According to r2SCAN+U, K4MnF6 in R-3c has a net spin moment of 0.45 μB/atom.